DFT (r2SCAN) run on underdense amorphous InGaZnO4 of density 5.53 g/cm³, O atom (bonded to 1 In, 1 Ga and 2 Zn; 2.41 Å from the defect) at an O vacancy holding two H (charge 0; as two H on metals; the missing O was bonded to 1 In and 2 Ga; nearest metals Ga at 1.6 Å, In at 2.2 Å, Ga at 2.5 Å, Zn at 2.9 Å and Ga at 3.6 Å) (remark: not checked against measurements; a learned potential made the glass; with the core hole its sign may differ) finished: O 1s BE shift (initial state only) vs. mean O BE of the defect-free film = -0.24 eV, ΔEB(O 1s, initial state) with respect to the same site in the defect-free cell = -0.51 eV
DFT (r2SCAN) run on quartz (silicon dioxide) in P3_221, No. 154, Mg_Si-B_Si, charge -1, C1 symmetry, local vibrational mode: the 2nd highest of 4 finished: fractional contribution of the defect's boron atom to the kinetic energy of the mode = 0.55, squared amplitude of the normalised mass-weighted eigenvector on one O atom at a distance of 1.37 Å from the defect B = 0.17, proportion of the vibrational mode's kinetic energy carried by an O neighbour 1.36 Å away from the B of the defect (greater share of 2 such neighbours) = 0.14, proportion of the vibrational mode's kinetic energy carried by an O neighbour 1.36 Å away from the B of the defect (lesser share of 2 such neighbours) = 0.04, polar angle θ of the displacement relative to c (defect B) = 65 °